With r2SCAN meta-GGA, we obtain for ordered Hf$_{0.5}$Zr$_{0.5}$VAs (#107) an As 4s electron count per atom (filled states) of 1.5, a centre of gravity of the occupied As 4s states with respect to the Fermi energy of -12.60 eV, an As 4p electron count per atom (filled states) of 3.8 and a centre of gravity of the occupied As 4p states with respect to the Fermi energy of -4.78 eV.
With r²SCAN+U, we obtain for LuFe$_4$Cm$_3$O$_{12}$ (#6) a Cm 6d orbital occupancy per atom of 1.2, a center of gravity of occupied Cm 6d states relative to the valence band edge E$_v$ of -3.33 eV, a Cm 5f orbital occupancy per atom of 7.1, a center of gravity of occupied Cm 5f states relative to the valence band edge E$_v$ of -0.82 eV, an O 2p electron count per atom (filled states) of 5.0 and a VBM-referenced center of mass of the occupied O 2p partial DOS of -2.72 eV.
Calculations on In$_4$Ag (#87) with r2SCAN meta-GGA yield an Ag 4d electron count per atom (filled states) of 9.8, a centre of gravity of the occupied Ag 4d states with respect to the Fermi energy of -4.92 eV, an In 5s electron count per atom (filled states) of 1.3, a centre of gravity of the occupied In 5s states with respect to the Fermi energy of -4.76 eV, an In 5p electron count per atom (filled states) of 1.9 and a centre of gravity of the occupied In 5p states with respect to the Fermi energy of -3.68 eV.
With r²SCAN+U+rVV10, we obtain for V$_3$O$_7$ (#59) a V 3d electron count per atom (filled states) of 2.9, a VBM-referenced center of mass of the occupied V 3d partial DOS of -4.49 eV, an O 2p electron count per atom (filled states) of 4.7 and a VBM-referenced center of mass of the occupied O 2p partial DOS of -3.99 eV.
Calculations on NiRa$_2$Sb$_2$ (#12) with r²SCAN+rVV10 yield a Ni 3d electron count per atom (filled states) of 9.0, a centre of gravity of the occupied Ni 3d states with respect to the Fermi energy of -1.15 eV, a Sb 5s electron count per atom (filled states) of 1.8, a centre of gravity of the occupied Sb 5s states with respect to the Fermi energy of -8.72 eV, a Sb 5p electron count per atom (filled states) of 4.4 and a centre of gravity of the occupied Sb 5p states with respect to the Fermi energy of -1.99 eV.
Calculations on Y2Te3 (Fddd) with r²SCAN+rVV10 yield an Y 4d electron count per atom (filled states) of 1.9, a Te 5s electron count per atom (filled states) of 1.7, a VBM-referenced center of mass of the occupied Te 5s partial DOS of -10.46 eV, a Te 5p electron count per atom (filled states) of 4.6 and a VBM-referenced center of mass of the occupied Te 5p partial DOS of -2.02 eV.
With r²SCAN+U, we obtain for V$_2$MgO$_4$ (#57) a V 3d electron count per atom (filled states) of 3.2, a VBM-referenced center of mass of the occupied V 3d partial DOS of -2.48 eV, an O 2p electron count per atom (filled states) of 5.1 and a VBM-referenced center of mass of the occupied O 2p partial DOS of -4.41 eV.
With r2SCAN meta-GGA, we obtain for Pd$_{14}$CrSc (#123) a Sc 3d electron count per atom (filled states) of 1.7, a centre of gravity of the occupied Sc 3d states with respect to the Fermi energy of -2.76 eV, a Cr 3d electron count per atom (filled states) of 4.8, a centre of gravity of the occupied Cr 3d states with respect to the Fermi energy of -1.78 eV, a Pd 4d electron count per atom (filled states) of 9.3 and a centre of gravity of the occupied Pd 4d states with respect to the Fermi energy of -2.59 eV.
With r2SCAN meta-GGA, we obtain for Ag$_{14}$PtPd (#38) a Pd 4d electron count per atom (filled states) of 9.5, a centre of gravity of the occupied Pd 4d states with respect to the Fermi energy of -2.14 eV, a Pt 5d electron count per atom (filled states) of 9.3, a centre of gravity of the occupied Pt 5d states with respect to the Fermi energy of -2.29 eV, an Ag 4d electron count per atom (filled states) of 9.9 and a centre of gravity of the occupied Ag 4d states with respect to the Fermi energy of -4.69 eV.
With r²SCAN+rVV10, we obtain for Y$_6$SiTe$_3$S$_2$ (#12) an Y 4d electron count per atom (filled states) of 2.1, a Si 3p electron count per atom (filled states) of 3.2, a centre of gravity of the occupied Si 3p states with respect to the Fermi energy of -2.22 eV, a Te 5s electron count per atom (filled states) of 1.6, a centre of gravity of the occupied Te 5s states with respect to the Fermi energy of -12.44 eV and a Te 5p electron count per atom (filled states) of 4.6.
Calculations on Zr2TiPd3 (Imma) with r2SCAN meta-GGA yield a Zr 4d electron count per atom (filled states) of 3.0, a centre of gravity of the occupied Zr 4d states with respect to the Fermi energy of -2.09 eV, a Ti 3d electron count per atom (filled states) of 2.7, a centre of gravity of the occupied Ti 3d states with respect to the Fermi energy of -2.33 eV, a Pd 4d electron count per atom (filled states) of 9.2 and a centre of gravity of the occupied Pd 4d states with respect to the Fermi energy of -3.87 eV.
With r²SCAN+rVV10, we obtain for C15H12S4 (P21212) a C 2p electron count per atom (filled states) of 3.1, a H 1s electron count per atom (filled states) of 0.7, a VBM-referenced center of mass of the occupied H 1s partial DOS of -6.05 eV, a S 3p electron count per atom (filled states) of 4.1 and a VBM-referenced center of mass of the occupied S 3p partial DOS of -2.66 eV.
Calculations on Mo$_4$V$_3$Ta$_2$ (#12) with r2SCAN meta-GGA yield a Ta 5d electron count per atom (filled states) of 4.1, a centre of gravity of the occupied Ta 5d states with respect to the Fermi energy of -2.05 eV, a V 3d electron count per atom (filled states) of 3.8, a centre of gravity of the occupied V 3d states with respect to the Fermi energy of -1.41 eV, a Mo 4d electron count per atom (filled states) of 5.3 and a centre of gravity of the occupied Mo 4d states with respect to the Fermi energy of -2.31 eV.
Calculations on Lu$_2$EuO$_4$ (#62) with r2SCAN meta-GGA yield a Lu 4f electron count per atom (filled states) of 14, a VBM-referenced center of mass of the occupied Lu 4f partial DOS of -5.10 eV, an O 2p electron count per atom (filled states) of 4.9 and a VBM-referenced center of mass of the occupied O 2p partial DOS of -5.43 eV.
With r2SCAN meta-GGA, we obtain for ordered Ba$_{0.5}$Ca$_{0.5}$Pd$_2$ (#216) a Ba 5p electron count per atom (filled states) of 5.9, a centre of gravity of the occupied Ba 5p states with respect to the Fermi energy of -13.71 eV, a Pd 4d electron count per atom (filled states) of 9.5 and a centre of gravity of the occupied Pd 4d states with respect to the Fermi energy of -2.79 eV.
Calculations on Ir$_6$Sr$_5$O$_{18}$ (#204) with r2SCAN meta-GGA yield an Ir 5d electron count per atom (filled states) of 6.6, a centre of gravity of the occupied Ir 5d states with respect to the Fermi energy of -3.67 eV, an O 2p electron count per atom (filled states) of 5.0 and a centre of gravity of the occupied O 2p states with respect to the Fermi energy of -4.38 eV.
Calculations on Ag$_4$Cu$_2$Y$_3$ (#12) with r2SCAN meta-GGA yield an Y 4d electron count per atom (filled states) of 2.2, a centre of gravity of the occupied Y 4d states with respect to the Fermi energy of -2.15 eV, a Cu 3d electron count per atom (filled states) of 9.7, a centre of gravity of the occupied Cu 3d states with respect to the Fermi energy of -2.88 eV, an Ag 4d electron count per atom (filled states) of 9.8 and a centre of gravity of the occupied Ag 4d states with respect to the Fermi energy of -5.30 eV.
With r2SCAN meta-GGA, we obtain for Ti6Sn2As (P-62m) an As 4s electron count per atom (filled states) of 1.5, a centre of gravity of the occupied As 4s states with respect to the Fermi energy of -12.41 eV, an As 4p electron count per atom (filled states) of 3.8 and a centre of gravity of the occupied As 4p states with respect to the Fermi energy of -4.53 eV.
With r²SCAN+rVV10, we obtain for Nb3TeI7 (P63mc) an I 5p electron count per atom (filled states) of 5.1 and a VBM-referenced center of mass of the occupied I 5p partial DOS of -2.91 eV.
Calculations on MnZr(AsO4)2 (I-4m2) with r²SCAN+U yield an As 4p electron count per atom (filled states) of 1.2, a VBM-referenced center of mass of the occupied As 4p partial DOS of -5.92 eV, an O 2p electron count per atom (filled states) of 5.0 and a VBM-referenced center of mass of the occupied O 2p partial DOS of -3.60 eV.
Calculations on FeMnLa$_2$Si$_4$ (#38) with r2SCAN meta-GGA yield a La 5d electron count per atom (filled states) of 2.3, a centre of gravity of the occupied La 5d states with respect to the Fermi energy of -2.73 eV, a La 4f electron count per atom (filled states) of 0.2, a centre of gravity of the occupied La 4f states with respect to the Fermi energy of -1.80 eV, a Mn 3d electron count per atom (filled states) of 5.6 and a centre of gravity of the occupied Mn 3d states with respect to the Fermi energy of -3.01 eV.
With r2SCAN meta-GGA, we obtain for MnScInS4 (Imma) a Mn 3d electron count per atom (filled states) of 5.3, a centre of gravity of the occupied Mn 3d states with respect to the Fermi energy of -2.93 eV, a Sc 3d electron count per atom (filled states) of 1.5, an In 5s electron count per atom (filled states) of 0.9, a centre of gravity of the occupied In 5s states with respect to the Fermi energy of -7.49 eV and an In 5p electron count per atom (filled states) of 1.5.
With r²SCAN+rVV10, we obtain for RaKAs (#62) a K 3p electron count per atom (filled states) of 6.0, a VBM-referenced center of mass of the occupied K 3p partial DOS of -14.63 eV, an As 4s electron count per atom (filled states) of 1.8, a VBM-referenced center of mass of the occupied As 4s partial DOS of -8.55 eV, an As 4p electron count per atom (filled states) of 4.9 and a VBM-referenced center of mass of the occupied As 4p partial DOS of -0.64 eV.
Calculations on CuAgRbCl$_5$ (#15) with r²SCAN+U+rVV10 yield a Rb 4p electron count per atom (filled states) of 6.0, a VBM-referenced center of mass of the occupied Rb 4p partial DOS of -8.71 eV, an Ag 4d electron count per atom (filled states) of 9.5, a VBM-referenced center of mass of the occupied Ag 4d partial DOS of -3.19 eV, a Cu 3d electron count per atom (filled states) of 9.3 and a VBM-referenced center of mass of the occupied Cu 3d partial DOS of -3.43 eV.
With r2SCAN meta-GGA, we obtain for Ag$_2$Pd$_3$Ca$_8$ (#65) a Pd 4d electron count per atom (filled states) of 9.7, a centre of gravity of the occupied Pd 4d states with respect to the Fermi energy of -2.96 eV, an Ag 4d electron count per atom (filled states) of 9.9 and a centre of gravity of the occupied Ag 4d states with respect to the Fermi energy of -5.25 eV.
Calculations on Cs$_8$Sb$_2$Po (#71) with r²SCAN+rVV10 yield a Cs 5p electron count per atom (filled states) of 6.0, a VBM-referenced center of mass of the occupied Cs 5p partial DOS of -10.04 eV, a Sb 5s electron count per atom (filled states) of 1.8, a VBM-referenced center of mass of the occupied Sb 5s partial DOS of -7.11 eV, a Sb 5p electron count per atom (filled states) of 4.8 and a VBM-referenced center of mass of the occupied Sb 5p partial DOS of -0.35 eV.
Calculations on TaVMo (P4/nmm) with r2SCAN meta-GGA yield a Ta 5d electron count per atom (filled states) of 4.0, a centre of gravity of the occupied Ta 5d states with respect to the Fermi energy of -2.07 eV, a V 3d electron count per atom (filled states) of 3.9, a centre of gravity of the occupied V 3d states with respect to the Fermi energy of -1.38 eV, a Mo 4d electron count per atom (filled states) of 5.4 and a centre of gravity of the occupied Mo 4d states with respect to the Fermi energy of -2.06 eV.
Calculations on ordered KBr$_{0.2}$Cl$_{0.8}$ (#166) with r²SCAN+rVV10 yield a K 3p electron count per atom (filled states) of 6.0, a VBM-referenced center of mass of the occupied K 3p partial DOS of -11.37 eV, a Br 4p electron count per atom (filled states) of 5.8, a VBM-referenced center of mass of the occupied Br 4p partial DOS of -0.45 eV, a Cl 3p electron count per atom (filled states) of 5.8 and a VBM-referenced center of mass of the occupied Cl 3p partial DOS of -1.00 eV.
Calculations on NbTa$_2$B$_2$ (#127) with r2SCAN meta-GGA yield a Ta 5d electron count per atom (filled states) of 3.9, a centre of gravity of the occupied Ta 5d states with respect to the Fermi energy of -2.74 eV, a Nb 4d electron count per atom (filled states) of 4.2, a centre of gravity of the occupied Nb 4d states with respect to the Fermi energy of -2.34 eV, a B 2p electron count per atom (filled states) of 2.6 and a centre of gravity of the occupied B 2p states with respect to the Fermi energy of -3.61 eV.
With r²SCAN+U, we obtain for Mo$_2$LaO$_6$ (#4) a La 5d electron count per atom (filled states) of 1.0, a VBM-referenced center of mass of the occupied La 5d partial DOS of -4.31 eV, a La 4f electron count per atom (filled states) of 0.2, a VBM-referenced center of mass of the occupied La 4f partial DOS of -3.20 eV, a Mo 4d electron count per atom (filled states) of 3.6 and a VBM-referenced center of mass of the occupied Mo 4d partial DOS of -4.24 eV.
Calculations on YSc4Al5 (P4/mmm) with r2SCAN meta-GGA yield an Y 4d electron count per atom (filled states) of 2.3, a centre of gravity of the occupied Y 4d states with respect to the Fermi energy of -2.18 eV, a Sc 3d electron count per atom (filled states) of 2.0, a centre of gravity of the occupied Sc 3d states with respect to the Fermi energy of -1.92 eV, an Al 3p electron count per atom (filled states) of 2.3 and a centre of gravity of the occupied Al 3p states with respect to the Fermi energy of -2.69 eV.
Calculations on PuBiSr$_2$O$_6$ (#12) with r²SCAN+U yield a Pu 5f electron count per atom (filled states) of 4.7, a VBM-referenced center of mass of the occupied Pu 5f partial DOS of -1.84 eV, an O 2p electron count per atom (filled states) of 4.9 and a VBM-referenced center of mass of the occupied O 2p partial DOS of -2.58 eV.